Simulation summary

CaB2S4 (R3c)
functional: r2SCAN
mass per unit volume: 2.18 g/cm^3
energy relative to competing phases: 43 meV per atom
energy of cohesion: 4.77 eV atom⁻¹

Co$_{2}$FeO$_{6}$ (C2/m, no. 12)
functional: r2SCAN
mass per unit volume: 5.53 g/cm^3
energy of cohesion: 4.64 eV atom⁻¹
Fermi-level density of states: 0.329 per eV per atom

GeC$_{4}$ (I4$_{1}$/a, no. 88)
functional: r2SCAN
mass per unit volume: 5.11 g/cm^3
energy relative to competing phases: 687 meV per atom
energy of cohesion: 6.18 eV atom⁻¹

YNi$_{2}$Al$_{3}$ (P6/mmm, no. 191)
functional: r²SCAN+rVV10
mass per unit volume: 5.11 g/cm^3
energy relative to competing phases: 25 meV per atom
energy of cohesion: 4.89 eV atom⁻¹
Fermi-level density of states: 0.47 per eV per atom

LiCuO (I4/mmm, no. 139)
functional: r²SCAN+U
mass per unit volume: 4.26 g/cm^3
energy relative to competing phases: -7 meV per atom

Li2SO4·H2O (P21)
functional: r²SCAN+rVV10
mass per unit volume: 2.15 g/cm^3
energy relative to competing phases: -6 meV per atom
energy of cohesion: 4.30 eV atom⁻¹
lab value: density = 2.06 g/cm³ (monoclinic)

LaRuRhSi$_{2}$ (I-4m2, no. 119)
functional: r²SCAN+rVV10
mass per unit volume: 7.55 g/cm^3
energy relative to competing phases: -11 meV per atom
energy of cohesion: 6.33 eV atom⁻¹
Fermi-level density of states: 0.46 per eV per atom

ThCdGe (I4/mmm, no. 139)
functional: r2SCAN
mass per unit volume: 9.44 g/cm^3
energy of cohesion: 4.17 eV atom⁻¹
Fermi-level density of states: 0.501 per eV per atom

KIr$_{2}$Ge$_{2}$ (I4/mmm, no. 139)
functional: r2SCAN
mass per unit volume: 9.57 g/cm^3
energy relative to competing phases: 4 meV per atom
energy of cohesion: 4.93 eV atom⁻¹
Fermi-level density of states: 0.40 per eV per atom

ScCuCdP$_{2}$ (P3m1, no. 156)
functional: r2SCAN
mass per unit volume: 5.06 g/cm^3
energy of cohesion: 3.87 eV atom⁻¹
Fermi-level density of states: 0.07 per eV per atom

WB$_{2}$Se$_{2}$S$_{2}$ (P-6m2, no. 187)
functional: rev-vdW-DF2
mass per unit volume: 6.11 g/cm^3

Sc$_{2}$IrIn (P4/mmm, no. 123)
functional: r2SCAN
mass per unit volume: 8.42 g/cm^3
energy relative to competing phases: 9 meV per atom
energy of cohesion: 5.23 eV atom⁻¹
Fermi-level density of states: 0.51 per eV per atom

Rb$_{2}$GeSe$_{3}$ (C2/m, no. 12)
functional: r2SCAN
mass per unit volume: 3.81 g/cm^3
energy relative to competing phases: -24 meV per atom
energy of cohesion: 3.19 eV atom⁻¹

RbAsF$_{4}$ (C2/c, no. 15)
functional: r2SCAN
mass per unit volume: 3.70 g/cm^3
energy relative to competing phases: 22 meV per atom
energy of cohesion: 3.74 eV atom⁻¹

MoAl$_{12}$ (Im-3, no. 204)
functional: r2SCAN
mass per unit volume: 3.26 g/cm^3
energy relative to competing phases: 15 meV per atom
energy of cohesion: 3.86 eV atom⁻¹
Fermi-level density of states: 0.27 per eV per atom
lab value: density = 3.28 g/cm³ (pycnometric)

zirconium tritelluride (Cmcm, no. 63)
functional: vdW-DF3-opt2
mass per unit volume: 7.01 g/cm^3
energy relative to competing phases: 162 meV per atom
Fermi-level density of states: 0.41 per eV per atom
lab value: ZrTe3 (P21/m): density = 6970 kg/m³